Computed values

wurtzite AlN [P63mc], Ta on Al's site, charge -1, spin 3/2, about Cs symmetry, nucleus: Al with 4 N at 1.82 to 1.90 Å, 3.21 Å from the atom with the most spin, mean of 2 alike by r2SCAN on HSE06 geometries (remark: sensitive to the k-mesh) -> quadrupole coupling constant C_Q(²⁷Al) -3.54 MHz, integrated spin magnetization in the atom's Voronoi volume 0.023 electrons
Mg in fcc Ir (at the Σ3 (112)[11̄0] STGB), solute in place of Ir, solute density per area 5.52 nm⁻² by r2SCAN meta-GGA -> smallest distance between an magnesium atom and any iridium atom 2.69 Å, minimum Mg-Mg distance 2.72 Å, Q_Bader of solute Mg 1.62 e, expansion normal to the boundary relative to the clean boundary 0.00 Å
β-Si₃N₄(0001) with surface densities of 6.0 nm⁻² for NH₂ and 6.0 nm⁻² for NH, band of the bend of CH bonded to two C (the 6th highest in wavenumber of 9 such; one mode per cell) at the reacting site after the step N-H* + SiPh(OMe)3 → N-SiPh(OMe)2* + MeOH, computational cell 1.5 nm² in area by GGA-PBEsol (remark: such values missed their lab check in r2SCAN+rVV10; the product may have lower forms) -> harmonic vibrational frequency 908 cm-1
wurtzite zinc(II) oxide [P6₃mc, #186], Cu-N pair (Cu_Zn–N_O), charge +3, spin 1/2, about Cs symmetry, nucleus: O with 4 Zn at 1.90 to 2.02 Å, 3.02 Å from the atom with the most spin, mean of 2 alike by r2SCAN on HSE06 geometries (remark: may be spin-contaminated; in a test radical the isotropic part was over 25% off the all-electron value) -> ¹⁷O isotropic hyperfine coupling constant -1.02 MHz, ¹⁷O anisotropic hfi parameter (A∥ − a)/2 -1.17 MHz